Computed values

1. lithium bismuthate (LiBiO3) in R-3, rhombohedral: PBE calculated smallest direct gap 1.325 eV; vs experimental value: LiBiO3 (Pccn): optical gap 1.7 eV (diffuse reflectance)